According to r²SCAN+rVV10, Nb$_{5}$Si$_{3}$ (100) on top of NaF (100) has a minimum atom–atom distance between film and substrate of 2.12 angstrom and an interfacial dipole of 2.30 eV.

According to r²SCAN+rVV10, Pm-3m Pd3Sn(100) on Fm-3m SrO(100) (remark: this method failed a lab check: work of separation) has a separation work of 1.17 J/m2.

At the GGA-PBEsol level, orthorhombic CoNi (Pmma) shows a calculated density of 9.38 g/cc, an energy above the convex hull of competing phases of 12 meV atom⁻¹ and a DOS at E$_{F}$ of 0.98 per eV per atom.

At the r²SCAN+rVV10 level, KF (100) on top of RbYS$_{2}$ (10-11) shows a separation work of 0.243 J/m2, a minimum atom–atom distance between film and substrate of 2.77 angstrom and an interfacial dipole of 0.369 eV.

At the r²SCAN+rVV10 level, Nb$_{5}$Se$_{4}$ (110) on top of AgInSe$_{2}$ (110) shows a minimum atom–atom distance between film and substrate of 2.68 angstrom and an interfacial dipole of -1.22 eV.

At the r²SCAN level, amorphous Al2Be2O5 on GaN (remark: a learned potential made the glass) shows a gate insulator density ρ$_{ins}$ of 2.59 g/cc and an electronic dielectric constant of the gate insulator of 2.56.

According to r²SCAN, ScHf3N4 (Pm-3m) has a bulk elastic modulus of 268 GPa.

According to r²SCAN+rVV10, CaF$_{2}$ (111) on top of YOF (01-12), coincidence cell 2 has a separation work of 1.47 J/m2, a minimum atom–atom distance between film and substrate of 2.32 angstrom and an interfacial dipole of -0.305 eV.

According to HSE06 with r²SCAN's spin-orbit shift, the BiTeCl/WSeS vdW heterojunction has a computed bandgap of the bottom layer of 1.90 eV and a computed bandgap of the top layer of 1.54 eV.

At the r²SCAN+rVV10 level, Ima2 Ca2Al2O5(010) on P-31m SrSb2O6(10-11) shows a separation work of 1.90 J/m2, a minimum atom–atom distance between film and substrate of 1.86 angstrom and an interfacial dipole of 0.486 eV.

According to r²SCAN, a (211) slab of tetragonal Zr$_{3}$P (I-4) has a surface energy per unit area of 1.90 J/m2.

According to r²SCAN, cubic nickel disilicide (Fm-3m) has a bulk elastic modulus of 162 GPa.